First-principles data

* Ti5TaAl6 (Cmmm), neutral Ti vacancy (next to 8 Al and 4 Ti), 36-atom cell, from the pure elements: PBEsol formation enthalpy 2.07 eV
* orthorhombic Sr$_2$Cu(010) (No. 62), 8.6 Å thick film: SOGGA work function φ 2.69 eV
* tetragonal TiIrAl$_5$ (No. 123), Ag on the Ir site, site fraction 1/4: PBEsol (remark: doubtful) energy of substitution 2.80 eV
* tetragonal LaRhSiN(100) (No. 129), 4.0 Å thick film: PBEsol+DMFT maximum long-time d-shell magnetic moment in the paramagnetic phase 0.028 μB, maximum short-time (τ = 0) d-shell moment 1.111 μB, quasi-particle mass in units of the bare band mass 1.031
* trigonal ZrPtSe$_2$Te$_2$ (No. 156), Cl on the Se site (next to 3 Zr), site fraction 1/8: r2SCAN+D3(BJ) lattice parameter a 3.851 angstrom, c-axis lattice parameter 12.06 angstrom, ⟨d$_{NN}$⟩ (dopant site, 3-fold coordination) 2.712 angstrom, volume change per atom 0.441 %
* tetragonal Nb$_5$Te$_4$ (No. 87), vanadium on the Nb site (7-fold site), site fraction 1/15: r2SCAN density of states within about 0.4 eV of the Fermi energy 0.599 states/eV per atom
* tetragonal RhPt$_2$CuAl$_8$ (No. 89), Ag on the Pt site (next to 8 Al and 2 Cu), site fraction 1/4: BEEF-vdW (remark: doubtful: it includes the strain energy of another functional's geometry) energy of substitution 2.48 eV
* Sr$_2$Au$_2$Bi, (110) film, roughly 14 angstroms thick, using the ordered phase's crystallographic axes, outermost strontium atoms replaced by barium: HSE06 density of states within about 0.2 eV of the Fermi energy 0.274 states/eV per atom